Computed values

compound  space group  case  theory  average DOS within approximately ±0.4 eV of the Fermi level [states/eV per atom]
Ba5Al6  P-6m2  Sr_Ba (16-fold site), 1-in-15 replacement  r²SCAN+SOC  0.634